First-principles data

a vacuum-separated Hf<sub>0.5</sub>Zr<sub>0.5</sub>O<sub>2</sub> (111) slab containing 6 cation planes and constructed from the non-centrosymmetric orthorhombic structure (space group Pca2_1) (polar axis c, Hf and Zr in alternate planes, 1×2 cell, with 2 × (OH⁻ added on the positive face and H⁺ added on the negative face), doped with 2 Y for Hf and 1 O vacancy per 91 Å² cell, dopants in the outermost cation layer at the polarization's negative face) was studied in one-shot HSE06 on r2SCAN+rVV10 orbitals and geometries (remark: the same calculation in r2SCAN+rVV10 missed its lab check; includes a lasting rearrangement of the host), where its ΔE<sub>seg</sub> of Y from the middle of the slab (favorable if < 0) equals -1.302 eV per Y.